A P–O defect pair (P_{Si}–O_{i}) in β-silicon nitride (Cs-symmetric defect, net charge 0) was studied in HSE06 at r2SCAN's lattice, where its bond length O-P (at the defect) equals 1.482 Å.